DFT results

Calculations on Br migration by the interstitial mechanism in RuAl (space group Pm-3m) with RPBE on rescaled r2SCAN geometries (remark: not checked against measurements; the small cell strains the interstitial, raising its energy; the small cell strains the saddle, raising its energy) yield a 3D migration energy barrier Em without zero-point correction of 0.90 eV and an Em for 3D diffusion (incl. r2SCAN ZPE) of 0.88 eV.

With harmonic transition-state theory on rev-vdW-DF2, we obtain for the reaction cyclo[C(CH(CH3)2)CHCHC(CH3)(O)CHCH]* + O* → cyclo[C(C(CH3)2)CHCHC(CH3)(O)CHCH]* + OH* on Ru(10-11) (remark: this method missed its lab check on barriers; a lower path, on which other bonds change too, may exist; only an estimate, as no saddle converged) a log10 of the site-normalized forward rate constant in s⁻¹ at unit coverages, 200 °C of -2.0, a log10 of the site-normalized forward rate constant in s⁻¹ at unit coverages, 300 °C of 0.6, a log10 of the site-normalized forward rate constant in s⁻¹ at unit coverages, 400 °C of 2.4 and a log₁₀(k_−1/s⁻¹), reverse step, per site with θ = 1 for each reacting adsorbate, T = 300 °C of 1.8.

Calculations on AlH(CH3)* → Al(CH3)* + H* on η2-CuAl(001) (Al/Cu-terminated, axis convention b < c < a) with rev-vdW-DF2 (remark: this method puts whole depositions too far uphill) yield a reaction energy at infinite separation of the adsorbed species of 0.35 eV.

With HSE06, we obtain for the calcium-hydrogen pair (Ca(Al)–H(i)) in α-aluminium oxide (space group R-3c) (ground-state structure at each charge state q) (remark: not checked against measurements) a (+2/+1) level relative to the valence band maximum of 0.29 eV, a shift per unit pressure of the (+2/+1) defect level measured from the valence band edge, ET − EV of -16 meV/GPa and a pressure dependence of the (+2/+1) level depth below EC, d(EC − ET)/dP of 68 meV/GPa.

With harmonic transition-state theory on rev-vdW-DF2, we obtain for the reaction Si3H8* → SiH3SiHSiH3* + H* on Si-terminated tetragonal MoSi2(112) precovered with 3.6 (Cp) per nm² (1.65 nm² cell) (remark: this method missed its lab check on clean surfaces' barriers; the barrier may be too high, as the path starts above the reactants' lowest state; the layer rearranges into a higher form than its reference, and a lower one may exist; the search may have missed a lower arrangement of the layer) a log10 of the rate constant of the forward reaction in s⁻¹ at 200 °C of -2.2, a log10 of the rate constant of the forward reaction in s⁻¹ at 300 °C of 0.2, a log10 of the rate constant of the forward reaction in s⁻¹ at 400 °C of 1.8 and a log10 γ (reaction probability per gas-phase collision with the surface, no blocking by the layer, 300 °C) of -13.5.

Calculations on a Zn atom (bonded to 4 O and 1 H; to 4 O without the defect; 2.02 Å from the defect) at an O vacancy holding one H (charge -1; as H on metal; the missing O was bonded to 1 Ga and 3 Zn; nearest metals Ga at 1.8 Å, Zn at 2.0 Å, Zn at 2.0 Å, Zn at 2.6 Å and In at 3.3 Å) in amorphous phase of In-Ga-Zn-O with 1:3:6 cation stoichiometry with HSE06 on r2SCAN geometries (remark: such values missed their lab check; a learned potential made the glass; it may ionize in a larger cell; metals trap two of the electrons, and in HSE06 such forms are almost never as stable as charge +1) yield a zinc-67 quadrupolar coupling C_Q of 38.0 MHz.

With HSE06 ΔSCF on r2SCAN+rVV10 geometries, we obtain for an N atom (bonded to 2 C and Si, and to Al of the surface) of intact adsorbed SiH3(NiPr2) on bare AlN(10-10) (coverage 1.08 per nm²) (remark: its lab check passed, but had no case like this; at best metastable, as a reacted form is lower) a N 1s binding energy (referenced to the vacuum level of the adsorbate-free surface, calibrated to one measured line) of 404.89 eV and a ΔBE(N 1s) vs. the substrate peak of 3.77 eV.

With ωB97M-V//r2SCAN+rVV10, we obtain for MoCl5 on mono-F-terminated Si(100)-(2×1), both dimer atoms carrying one F each (molecular adsorbate, areal density 0.85 nm⁻²) (remark: not checked against measurements; at best metastable, as a reacted form is lower in r2SCAN+rVV10) a ΔE_ads (negative means binding) of -0.82 eV.

With HSE06, we obtain for Ir on Zr's site in ZrO2 (space group P42/nmc) (remark: this charge state isn't settled) an Ir dopant offset from the lattice site at q = +6 of 0.31 Å.

Calculations on the Ru/o-Hf0.5Zr0.5O2/Ru stack in short circuit ((111)-oriented Pca2_1 film, (0001)-oriented metal) (6 cation planes thick, ordered alloy, hcp Ru strained to fit the film, abrupt single-domain model, polarization counted from cubic fluorite, with Mg in place of all the outermost cations and 1 O removed for each outermost cation at its top interface, polarized away from the top interface) with LDA on r2SCAN+rVV10 geometries (remark: the same calculation in HSE06 missed its lab check) yield a Φn (P pointing away from the interface) of 2.47 eV, an electron barrier Φe at the interface with positive bound polarization charge of 1.63 eV, an EF − EV at the interface that the polarisation points away from of 1.47 eV and a Φp (P pointing toward the interface) of 2.32 eV.

Calculations on atomic O adsorbed on Si-terminated tetragonal WSi2(112) precovered with 12.9 O per nm² (1.24 nm² cell) with RPBE//rev-vdW-DF2 (remark: the same calculation in rev-vdW-DF2 missed its lab check on clean surfaces; the surface itself rearranges; the layer rearranges into a higher form than its reference, and a lower one may exist; may include a further rebuilding of the surface) yield a formation energy relative to H2O(g) and H2(g) of -0.60 eV and a change in adsorbate binding energy from the clean surface (positive = weakened, negative = strengthened) of -0.05 eV.

With HSE06 on r2SCAN geometries, we obtain for a Ga atom (bonded to 5 O; 2.59 Å from the defect) at an O vacancy holding one H (charge -1; as H on metal; the missing O was bonded to 2 Ga; nearest metals Ga at 1.4 Å, Ga at 1.7 Å, Ga at 2.6 Å, In at 2.9 Å and In at 3.5 Å) in non-crystalline In-Ga oxide of metal composition In:Ga = 1:2 (remark: such values missed their lab check; a learned potential made the glass; metals trap two of the electrons, and in HSE06 such forms are almost never as stable as charge +1) a ⁷¹Ga NMR quadrupolar coupling parameter C_Q of 19.6 MHz.

Calculations on F(i) migration in trigonal diniobium nitride (space group P-31m) with r2SCAN (remark: not checked against measurements; the barrier for three-dimensional diffusion is at rougher settings; one hop wasn't confirmed by a DFT saddle, so a barrier may be higher) yield a 3D migration energy barrier Em without zero-point correction of 1.33 eV and an activation barrier for 3D migration including zero-point vibrational energy of 1.31 eV.

Calculations on an In atom (bonded to 6 O; 3.00 Å from the defect) at interstitial H (charge +1; as a hydroxyl; nearest metals Zn at 2.3 Å, Zn at 2.5 Å, In at 2.8 Å, In at 2.8 Å and In at 3.0 Å) in amorphous In-Zn oxide (In:Zn = 1:3) with r2SCAN (remark: such values missed their lab check, which had only other elements; a learned potential made the glass; includes a lasting rearrangement of the glass) yield a ¹¹⁵In C_Q of 272 MHz and a quadrupole asymmetry parameter η of 0.56.

With PBEsol ΔSCF on r2SCAN+rVV10 geometries, we obtain for a Si atom (in ClH2Si; bonded to 2 H and Cl, and to Au of the surface) of the adsorbed product of the step SiH2Cl2 → SiH2Cl* + Cl* on pristine gold (111) substrate (surface concentration Γ = 0.86 nm⁻²) (remark: not checked against measurements; the real surface's full reconstruction is left out; the product may have lower forms) a vacuum-referenced Si 2p3/2 binding-energy shift (work function of the adsorbate-free surface added) vs. gas-phase SiH2Cl2 (Si bonded to 2 H and 2 Cl) of -3.39 eV.

With ωB97X-D3(BJ), we obtain for gaseous Pt(CO)2(thf)⁻ (doublet, in loosely held pieces, anion of: dicarbonyl(tetrahydrofuran)platinum) a zero-point vibrational energy (ZPVE) of 3.633 eV.